Simulation summary

Calculations on Sc₂AgSn (Fm3̄m, No. 225) with HSE06 yield a density of states within about 0.2 eV of the Fermi level of 0.672 states/eV per atom and a mean Fermi velocity of 3.062 10⁵ m/s. With PBEsol, we obtain for LaYRuPd (F4̄3m, No. 216) a density of states within about 0.2 eV of the Fermi level of 0.594 states/eV per atom, a mean Fermi velocity of 3.570 10⁵ m/s, a shear modulus (Hill average) of 23.09 GPa, a Young's modulus (Hill average) of 64.38 GPa, an elastic constant C11 of 135.5 GPa and an elastic constant C12 of 84.34 GPa. With rVV10, we obtain for Hf2ZrSe4Te2 (P3m1) (at 3 GPa) a density of states within about 0.2 eV of the Fermi level of 0.246 states/eV per atom. With LDA, we obtain for lonsdaleite-type Sn ((0001) biaxial strain, ε = -1.5%) a density of states within about 0.2 eV of the Fermi level of 0.075 states/eV per atom. Calculations on TaMoIr₂ (I4̄m2, No. 119) with PBEsol+SOC yield a density of states within about 0.2 eV of the Fermi level of 0.875 states/eV per atom. Calculations on TaPtAl (I4mm) with r2SCAN+D3(BJ) yield a density of states within about 0.2 eV of the Fermi level of 0.292 states/eV per atom, a mean Fermi velocity of 4.490 10⁵ m/s, a Drude plasma energy (mean over directions) of 3.669 eV, a Drude plasma energy (in the basal plane) of 3.719 eV, a Drude plasma energy (along c) of 3.567 eV and a resistivity times mean free path, ρλ (mean over directions) of 20.62 10⁻¹⁶ Ω m². With r2SCAN, we obtain for TaHf₃C₄ (Pm3̄m, No. 221) a density of states within about 0.2 eV of the Fermi level of 0.176 states/eV per atom. Calculations on TiSnS3Se (Pm) (at 4 GPa) with OFR2 yield a density of states within about 0.2 eV of the Fermi level of 0.225 states/eV per atom. With rMS-RPBEl, we obtain for CuAl4Si (R-3m) a density of states within about 0.2 eV of the Fermi level of 0.302 states/eV per atom. With r2SCAN+SOC, we obtain for ordered Ge₁.₅Si₁.₅C (R3m, No. 160) a density of states within about 0.2 eV of the Fermi level of 0.118 states/eV per atom. With HISS, we obtain for YTi2Al6 (P6/mmm) a density of states within about 0.2 eV of the Fermi level of 0.368 states/eV per atom. In experiments on unstrained Ta (Im-3m), the plasma energy is 6.2 eV. Calculations on bcc Ta (+6.75% shear deformation between [110] and [001]) with r2SCAN yield a density of states within about 0.2 eV of the Fermi level of 1.330 states/eV per atom, a mean Fermi velocity of 5.875 10⁵ m/s, a Drude plasma energy (mean over directions) of 8.840 eV, a resistivity times mean free path, ρλ (mean over directions) of 4.276 10⁻¹⁶ Ω m², an energy relative to the unstrained cell of 19.30 meV/atom and a shear stress of 4.885 GPa. Calculations on Pd₃WSe₅ (R3, No. 146) with SOGGA yield a density of states within about 0.2 eV of the Fermi level of 0.458 states/eV per atom. With HSE06, we obtain for HfZrMoRh (P4mm, No. 99) a density of states within about 0.2 eV of the Fermi level of 0.618 states/eV per atom, a mean Fermi velocity of 4.292 10⁵ m/s, a shear modulus (Hill average) of 50.14 GPa, a Young's modulus (Hill average) of 137.4 GPa, an elastic constant C11 of 230.4 GPa and an elastic constant C12 of 194.9 GPa. Calculations on Zr₆In₂N (Fm3̄m, No. 225) (in the Ti₆In₂N lattice) with r2SCAN yield a density of states within about 0.2 eV of the Fermi level of 0.868 states/eV per atom. With WC, we obtain for NbPd4 (I4/m) a density of states within about 0.2 eV of the Fermi level of 0.791 states/eV per atom. Calculations on TaSiC₂ (P6₃mc, No. 186) with HSEsol+SOC yield a density of states within about 0.2 eV of the Fermi level of 0.278 states/eV per atom. With r2SCAN+rVV10, we obtain for W₂GaP (P4mm, No. 99) a density of states within about 0.2 eV of the Fermi level of 0.253 states/eV per atom and a mean Fermi velocity of 3.907 10⁵ m/s. With HSEsol, we obtain for ZrAuAl (P6₃/mmc, No. 194) a density of states within about 0.2 eV of the Fermi level of 0.403 states/eV per atom, a shear modulus (Hill average) of 82.03 GPa, a Young's modulus (Hill average) of 207.1 GPa, an elastic constant C11 of 281.0 GPa, an elastic constant C12 of 98.84 GPa and an elastic constant C13 of 99.95 GPa. Calculations on WTiSi3C5 (P3m1) (-1.6% uniaxial strain along [11-20]) with PBEsol+SOC (remark: doubtful: the cells may differ in a second way, such as a distortion that only some of them made, so their differences needn't come from the stated change) yield a density of states within about 0.2 eV of the Fermi level of 0.253 states/eV per atom. With r2SCAN+SOC, we obtain for Mg₂YPd₂ (I4/mmm, No. 139) a density of states within about 0.2 eV of the Fermi level of 0.480 states/eV per atom. With TM, we obtain for ordered NbGa₀.₅Al₁.₅ (R3̄m, No. 166) a density of states within about 0.2 eV of the Fermi level of 0.585 states/eV per atom. With HSE06, we obtain for Y₆Al₂C (Fm3̄m, No. 225) (in the Y₆Al₂O lattice) (remark: doubtful: the average over energy may be far from the value at the Fermi level itself, and can even change the other way) a density of states within about 0.2 eV of the Fermi level of 0.537 states/eV per atom. Calculations on EuGe2-type BaSi₂ (+1.2% uniaxial strain parallel to [0001]) with rSCAN yield a density of states within about 0.2 eV of the Fermi level of 0.270 states/eV per atom and a mean Fermi velocity of 5.668 10⁵ m/s. With BLYP, we obtain for Ti₂VMo₂ (R3̄m, No. 166) a density of states within about 0.2 eV of the Fermi level of 1.378 states/eV per atom. Calculations on L12 TaCo3 (Pm-3m) (+1.6% biaxial strain in the (111) plane) with PBEsol yield a density of states within about 0.2 eV of the Fermi level of 1.023 states/eV per atom, a mean Fermi velocity of 2.456 10⁵ m/s, an energy relative to the unstrained cell of 10.55 meV/atom and a mean in-plane stress, positive in tension of 8.742 GPa. Calculations on Hf2Ru3Ni (R-3m) with LDA yield a density of states within about 0.2 eV of the Fermi level of 1.089 states/eV per atom. Calculations on Sc₃Pd₂Zn (P4/mmm, No. 123) with optB88-vdW yield a density of states within about 0.2 eV of the Fermi level of 0.688 states/eV per atom. Calculations on Hf₅Pt₃ (P4̄m2, No. 115) (+2% uniaxial strain parallel to [001]) with MS2 yield a density of states within about 0.2 eV of the Fermi level of 0.728 states/eV per atom. With HSE06, we obtain for ordered Hf₀.₅Ti₀.₅N (I4₁/amd, No. 141) (in the HfZrN₂ lattice) a density of states within about 0.2 eV of the Fermi level of 0.339 states/eV per atom. With HSE06, we obtain for Ag3Cu (Pm-3m) a density of states within about 0.2 eV of the Fermi level of 0.227 states/eV per atom. Calculations on CuIn₄P₄Se (R3m, No. 160) with WC yield a density of states within about 0.2 eV of the Fermi level of 0.337 states/eV per atom.